InGaZnO4 (amorphous, quench rate = 270 K/ps), O atom (bonded to 2 Ga and 1 Zn; 3.41 Å from the defect) at an O vacancy with one H 3.5 Å away (charge -1; as H on metal; the missing O was bonded to 1 In and 3 Zn; the metals nearest to the vacant site are In at 1.6 Å, In at 1.8 Å, Zn at 2.0 Å, Zn at 3.6 Å and In at 3.9 Å) | HSE06 on r²SCAN geometries (remark: such values missed their lab check; a learned potential made the glass; metals trap two of the electrons, and in HSE06 such forms are almost never as stable as charge +1; includes a lasting rearrangement of the glass) | ¹⁷O quadrupolar coupling constant C_Q: 5.75 MHz